Computed values

Formula & Space group & Case & Method & Result \\
\hline
HfZr2GeO8 & Pmm2 & - & PBE & calculated band gap 1.0 eV \\
NaFeF3 & Cmcm & spins ferromagnetic & PBE & formation energy -2.2 eV/atom \\
ordered MnS$_{0.5}$Te$_{0.5}$ & R3m & - & revTPSS & calculated band gap 0.0 eV \\
Bi$_8$AuPd & C222 & keeping the PdAuSn$_8$ lattice & vdW-DF-C09 & density of states within about 0.2 eV of the Fermi level 0.515 states/eV per atom \\